## tetragonal CoAcSr₂O₅ (I4/mcm)
r2SCAN+U results
mean-field critical temperature: 9.5 K
asymptotic Curie temperature: -10 K
magnon bandwidth: 1.3 meV
fastest spin-wave speed: 1.0 km s⁻¹
minimum spin-wave velocity: 0.13 km s⁻¹

## monoclinic KRbSiTeS₂ (C2/m)
r2SCAN+rVV10 results
mean energy of the filled tellurium 5s states measured from the valence band edge: -9.74 eV
per-atom electron population of the occupied Te(5p) states: 4.9
mean energy of the filled tellurium 5p states measured from the valence band edge: -0.93 eV
per-atom electron population of the occupied S(3p) states: 4.8
mean energy of the filled sulfur 3p states measured from the valence band edge: -2.38 eV

## monoclinic BiSn₂In₃ (P2₁/m)
r²SCAN results
interband imaginary permittivity ε″ at 3 eV: 7.5
interband imaginary permittivity ε″ at 5 eV: 2.9

## orthorhombic Au₇Cu₅La (Imm2)
r²SCAN results
L* value: 82
CIELAB red-green coordinate a*: 4
b* value: 8
chroma C*: 9

## rhombohedral Zn₁₇Ca₂ (R-3m)
r²SCAN results
V/N: 15.8 A^3/atom

## YSc2Ni (Cmcm)
r²SCAN results
spontaneous magnetization: 0.14 T
spin polarization P at the Fermi energy: 19 %

## rhombohedral Sc₈C₃O (R-3m)
r²SCAN results
partial DOS of Sc 3d states at E_F per eV and Sc atom: 0.68
partial DOS of C 2p states at E_F per eV and C atom: 0.038
partial DOS of O 2p states at E_F per eV and O atom: 0.011

## tetragonal La₂GeSb₄ (P-4m2)
r2SCAN+rVV10 results
heat of formation: -0.78 eV per atom

## orthorhombic SrTl₂O₄ (Pnma)
r2SCAN shifted to the HSE06 gap results
zero-frequency electronic refractive index: 2.32
high-frequency dielectric constant: 5.40
n(589 nm): 2.60
optical birefringence (λ → ∞): 0.041
birefringence at a wavelength of 589 nm: 0.101
direct absorption onset at α = 1 μm⁻¹: 1.92 eV

## monoclinic C₁₆H₁₀N₄O₈Zn₂ (P2₁/c)
r2SCAN+rVV10 results
average QTAIM atomic volume of Zn: 9.5 Å3
average QTAIM atomic volume of C: 9.1 Å3
average QTAIM atomic volume of O: 15.8 Å3
average QTAIM atomic volume of N: 14.6 Å3
average QTAIM atomic volume of H: 5.7 Å3

## Heusler SnPd₂Sc
r²SCAN results
modulus of rigidity: 37.6 GPa
Young modulus: 103 GPa
Poisson's ratio: 0.37
mass per unit volume: 8.94 g/cm3
bulk modulus: 137 GPa
universal anisotropy: 2.5

## monoclinic TiZr₂S₄ (C2/m)
r²SCAN results
heat of formation: -1.75 eV per atom